Computed values

C_O near the a-HfO₂/a-In₂O₃ interface, 6.4 Å into the a-In₂O₃ from interface 1 by DFT-HSE06 (remark: one site in one model; shallow levels aren't counted; includes a wider rearrangement of the stack) -> stable charge across the gap of amorphous In2O3 4 e